Calculated properties

a-InGaZnO4 (low density, 5.53 g/cc), O atom (bonded to 1 In, 2 Ga and 1 Zn; 3.91 Å from the defect) at an O vacancy (charge 0; the missing O was bonded to 2 In and 1 Zn; nearest metals In at 1.6 Å, In at 1.9 Å, Zn at 3.4 Å, Zn at 3.4 Å and Zn at 3.5 Å) by HSE06 on r2SCAN geometries (remark: such values missed their lab check; a learned potential made the glass) → ¹⁷O quadrupolar coupling constant C_Q 3.78 MHz